Calculated properties

Cr₄B in Pmmm by r²SCAN → maximum local magnetic moment 2.47 μ_B, saturation magnetic polarisation Js 0.11 T, modulus of the electron spin polarization P(EF) 22 %
CaCuZnMnSe₄ in Pc by r²SCAN → maximum local magnetic moment 4.08 μ_B, saturation magnetic polarisation Js 0.23 T, modulus of the electron spin polarization P(EF) 100 %, energy gain of the FM state over the most stable alternative spin configuration 47 meV per magnetic atom
VSe5 in Cmcm by r2SCAN+rVV10 → maximum local magnetic moment 1.22 μ_B, saturation magnetic polarisation Js 0.00 T, modulus of the electron spin polarization P(EF) 0.00 %, energy gain of the FM state over the most stable alternative spin configuration -9 meV per magnetic atom
AgRuTaO₅ in P2₁/c by r²SCAN → maximum local magnetic moment 1.17 μ_B, saturation magnetic polarisation Js 0.00 T, modulus of the electron spin polarization P(EF) 0.00 %
La₂Sc₃Ni₅ in P6₃/mmc by r²SCAN → maximum local magnetic moment 0.12 μ_B, saturation magnetic polarisation Js 0.01 T, modulus of the electron spin polarization P(EF) 8 %, energy gain of the FM state over the most stable alternative spin configuration 6 meV per magnetic atom
BaCr₂Te₄ in R3̄m by r²SCAN (remark: the magnetic order is undecided) → maximum local magnetic moment 3.32 μ_B, saturation magnetic polarisation Js 0.33 T, modulus of the electron spin polarization P(EF) 97 %, energy gain of the FM state over the most stable alternative spin configuration 1 meV per magnetic atom
Ag₂FeO₄ in Fddd by r²SCAN → maximum local magnetic moment 1.22 μ_B, saturation magnetic polarisation Js 0.00 T, energy gain of the FM state over the most stable alternative spin configuration -25 meV per magnetic atom
Mn₃IrCu₈Te₂ in R3̄m by r²SCAN (remark: the magnetic order is undecided) → maximum local magnetic moment 3.79 μ_B, saturation magnetic polarisation Js 0.17 T, modulus of the electron spin polarization P(EF) 55 %, energy gain of the FM state over the most stable alternative spin configuration -224 meV per magnetic atom
NbO2 in P21/c by r²SCAN → maximum local magnetic moment 0.33 μ_B, saturation magnetic polarisation Js 0.00 T, modulus of the electron spin polarization P(EF) 0.00 %, energy gain of the FM state over the most stable alternative spin configuration -26.1 meV per magnetic atom
Y₄ZrSi in C2/m by r²SCAN → maximum local magnetic moment 0.43 μ_B, saturation magnetic polarisation Js 0.01 T, modulus of the electron spin polarization P(EF) 13 %, energy gain of the FM state over the most stable alternative spin configuration -17 meV per magnetic atom
Ti17MnO3 in R3m by r²SCAN → maximum local magnetic moment 3.83 μ_B, saturation magnetic polarisation Js 0.00 T, modulus of the electron spin polarization P(EF) 0.00 %, energy gain of the FM state over the most stable alternative spin configuration -38 meV per magnetic atom
YNiNbO₅ in P2₁/c by r2SCAN+U → maximum local magnetic moment 1.63 μ_B, saturation magnetic polarisation Js 0.00 T, energy gain of the FM state over the most stable alternative spin configuration -9 meV per magnetic atom
Cd₂Zn₅FeSnS₉ in Cm by r²SCAN → maximum local magnetic moment 3.26 μ_B, saturation magnetic polarisation Js 0.00 T, energy gain of the FM state over the most stable alternative spin configuration -113 meV per magnetic atom
GeRu₂O₆ in Cmmm by r²SCAN → maximum local magnetic moment 0.90 μ_B, saturation magnetic polarisation Js 0.00 T, modulus of the electron spin polarization P(EF) 0.00 %, energy gain of the FM state over the most stable alternative spin configuration -46 meV per magnetic atom
ScNi₅ in P6/mmm by r²SCAN → maximum local magnetic moment 0.52 μ_B, saturation magnetic polarisation Js 0.30 T, modulus of the electron spin polarization P(EF) 51 %, energy gain of the FM state over the most stable alternative spin configuration 24 meV per magnetic atom
V₃PdSb₃ in Ama2 by r2SCAN+rVV10 → maximum local magnetic moment 2.27 μ_B, saturation magnetic polarisation Js 0.00 T, modulus of the electron spin polarization P(EF) 0.00 %, energy gain of the FM state over the most stable alternative spin configuration -179 meV per magnetic atom
Bi₂FeO₆ in P3̄ by r2SCAN+U → maximum local magnetic moment 3.92 μ_B, saturation magnetic polarisation Js 0.00 T, energy gain of the FM state over the most stable alternative spin configuration -21 meV per magnetic atom
HoFeC in P4₂/mmc by r²SCAN (remark: 4f moments left out) → maximum local magnetic moment 2.11 μ_B, saturation magnetic polarisation Js 0.00 T, modulus of the electron spin polarization P(EF) 0.00 %, energy gain of the FM state over the most stable alternative spin configuration -204 meV per magnetic atom
SrCoMnN₂ in C2/m by r²SCAN → maximum local magnetic moment 3.00 μ_B, saturation magnetic polarisation Js 0.00 T
MnPt2AsF3 in P-1 by r2SCAN+rVV10 → maximum local magnetic moment 4.12 μ_B, saturation magnetic polarisation Js 0.00 T, modulus of the electron spin polarization P(EF) 0.00 %, energy gain of the FM state over the most stable alternative spin configuration -9 meV per magnetic atom
VSe in P6₃/mmc by HSE06+D3 → maximum local magnetic moment 2.41 μ_B, saturation magnetic polarisation Js 0.00 T, energy gain of the FM state over the most stable alternative spin configuration -246 meV per magnetic atom
PbNiO₃ in R3̄ by r2SCAN+U → maximum local magnetic moment 1.70 μ_B, saturation magnetic polarisation Js 0.00 T, energy gain of the FM state over the most stable alternative spin configuration -4 meV per magnetic atom
CuRu₂OI₆ in Pc by r2SCAN+rVV10 (remark: the magnetic order is undecided) → maximum local magnetic moment 0.71 μ_B, saturation magnetic polarisation Js 0.03 T, modulus of the electron spin polarization P(EF) 49 %
Co₄Pt in I4/m by r²SCAN → maximum local magnetic moment 2.04 μ_B, saturation magnetic polarisation Js 1.58 T, modulus of the electron spin polarization P(EF) 73 %, energy gain of the FM state over the most stable alternative spin configuration 102 meV per magnetic atom